Computed values

crystal	space group	system	functional	remark	result
intermetallic Al4Ca	I4/mmm, #139	-	r2SCAN meta-GGA	not checked against measurements	ballistic conductance per unit area across the (001) plane 0.257 ×10¹⁵ S/m²; ballistic conductance per unit area across the (100) plane 0.446 ×10¹⁵ S/m²; ballistic conductance per unit area across the (110) plane 0.449 ×10¹⁵ S/m²; ballistic conductance per unit area across the (101) plane 0.425 ×10¹⁵ S/m²; ballistic conductance per unit area across the (111) plane 0.438 ×10¹⁵ S/m²; average Sharvin conductance per unit area over all plane orientations 0.390 ×10¹⁵ S/m²
LiRhIn2	Fm-3m	-	TASK	not checked against measurements	ballistic conductance per unit area across the (001) plane 0.808 ×10¹⁵ S/m²; ballistic conductance per unit area across the (110) plane 0.770 ×10¹⁵ S/m²; ballistic conductance per unit area across the (111) plane 0.803 ×10¹⁵ S/m²; average Sharvin conductance per unit area over all plane orientations 0.793 ×10¹⁵ S/m²
hexagonal Laves phase TaCr2	-	DFT-r2SCAN optimised crystal structure	HSE06 hybrid DFT	-	ballistic conductance per unit area across the (0001) plane 0.650 ×10¹⁵ S/m²; ballistic conductance per unit area across the (10-10) plane 0.526 ×10¹⁵ S/m²; ballistic conductance per unit area across the (11-20) plane 0.538 ×10¹⁵ S/m²; ballistic conductance per unit area across the (10-11) plane 0.552 ×10¹⁵ S/m²
half-Heusler MgNiBi	F-43m, #216	DFT-r2SCAN optimised crystal structure	HSE06 hybrid DFT	-	ballistic conductance per unit area across the (001) plane 0.666 ×10¹⁵ S/m²; ballistic conductance per unit area across the (110) plane 0.655 ×10¹⁵ S/m²; ballistic conductance per unit area across the (111) plane 0.683 ×10¹⁵ S/m²
intermetallic LaPdTl	P-62m, #189	DFT-r2SCAN optimised crystal structure	LAK	-	ballistic conductance per unit area across the (0001) plane 0.489 ×10¹⁵ S/m²; ballistic conductance per unit area across the (10-10) plane 0.299 ×10¹⁵ S/m²; ballistic conductance per unit area across the (11-20) plane 0.293 ×10¹⁵ S/m²; ballistic conductance per unit area across the (10-11) plane 0.478 ×10¹⁵ S/m²
lutetium platinum germanide LuPtGe	Pnma, #62	DFT-r2SCAN optimised structure, b_0 < a_0 < c_0	GGA-PBEsol	-	ballistic conductance per unit area across the (001) plane 0.338 ×10¹⁵ S/m²; ballistic conductance per unit area across the (100) plane 0.405 ×10¹⁵ S/m²; ballistic conductance per unit area across the (010) plane 0.552 ×10¹⁵ S/m²; ballistic conductance per unit area across the (110) plane 0.507 ×10¹⁵ S/m²; ballistic conductance per unit area across the (101) plane 0.382 ×10¹⁵ S/m²; ballistic conductance per unit area across the (011) plane 0.513 ×10¹⁵ S/m²
NiSi2P3	Imm2	r2SCAN structure, axes a < c < b	LAK	-	ballistic conductance per unit area across the (111) plane 0.264 ×10¹⁵ S/m²
scandium cobalt boride ScCoB4	Pbam, #55	r²SCAN geometry, c < a < b setting	GGA-PBEsol	-	ballistic conductance per unit area across the (111) plane 0.408 ×10¹⁵ S/m²
A15 Mo3Ge	Pm-3n, #223	-	GGA-PBEsol	not checked against measurements	ballistic conductance per unit area across the (001) plane 0.815 ×10¹⁵ S/m²; ballistic conductance per unit area across the (110) plane 0.784 ×10¹⁵ S/m²; ballistic conductance per unit area across the (111) plane 0.784 ×10¹⁵ S/m²; average Sharvin conductance per unit area over all plane orientations 0.796 ×10¹⁵ S/m²
lutetium nickel silicide Lu3Ni6Si2	Im-3m, #229	DFT-r2SCAN optimised crystal structure	r²SCAN + SOC	-	ballistic conductance per unit area across the (001) plane 0.136 ×10¹⁵ S/m²; ballistic conductance per unit area across the (110) plane 0.136 ×10¹⁵ S/m²; ballistic conductance per unit area across the (111) plane 0.138 ×10¹⁵ S/m²
Ca2MgPd2	Immm	-	HSE06 hybrid DFT	not checked against measurements	ballistic conductance per unit area across the (001) plane 0.444 ×10¹⁵ S/m²; ballistic conductance per unit area across the (100) plane 0.539 ×10¹⁵ S/m²; ballistic conductance per unit area across the (010) plane 0.515 ×10¹⁵ S/m²; ballistic conductance per unit area across the (110) plane 0.549 ×10¹⁵ S/m²; ballistic conductance per unit area across the (101) plane 0.555 ×10¹⁵ S/m²; ballistic conductance per unit area across the (011) plane 0.513 ×10¹⁵ S/m²
intermetallic Zr5Pb3Sn	P63/mcm, #193	DFT-r2SCAN optimised crystal structure	GGA-PBEsol	-	ballistic conductance per unit area across the (0001) plane 0.423 ×10¹⁵ S/m²; ballistic conductance per unit area across the (10-10) plane 0.232 ×10¹⁵ S/m²; ballistic conductance per unit area across the (11-20) plane 0.234 ×10¹⁵ S/m²; ballistic conductance per unit area across the (10-11) plane 0.377 ×10¹⁵ S/m²
YNi4B	P6/mmm	r2SCAN structure	r²SCAN + SOC	-	ballistic conductance per unit area across the (0001) plane 0.629 ×10¹⁵ S/m²; ballistic conductance per unit area across the (10-10) plane 0.329 ×10¹⁵ S/m²; ballistic conductance per unit area across the (11-20) plane 0.332 ×10¹⁵ S/m²; ballistic conductance per unit area across the (10-11) plane 0.477 ×10¹⁵ S/m²
orthorhombic Cu2GeSe3	Imm2, #44	crystal structure from r2SCAN, cell edges a, c, b in order of increasing length	LAK	its Fermi surface is small, so slight doping could change this greatly; it has a gap, or nearly one, in some functional, so may be no metal	ballistic conductance per unit area across the (111) plane 0.0552 ×10¹⁵ S/m²
La2Sn5	Cmmm	r2SCAN structure, axes a < c < b	HSE06 hybrid DFT	-	ballistic conductance per unit area across the (111) plane 0.305 ×10¹⁵ S/m²
rhodium silicide Rh2Si	Pnma, #62	-	HSE06 hybrid DFT	not checked against measurements; this method has a lower state, which isn't used	ballistic conductance per unit area across the (001) plane 0.512 ×10¹⁵ S/m²; ballistic conductance per unit area across the (100) plane 0.430 ×10¹⁵ S/m²; ballistic conductance per unit area across the (010) plane 0.430 ×10¹⁵ S/m²; ballistic conductance per unit area across the (110) plane 0.437 ×10¹⁵ S/m²; ballistic conductance per unit area across the (101) plane 0.467 ×10¹⁵ S/m²; ballistic conductance per unit area across the (011) plane 0.465 ×10¹⁵ S/m²